r2SCAN+rVV10 gives Np3LaK4Te8 (space group R-3m, no. 166) a volume of 37 Å³/atom.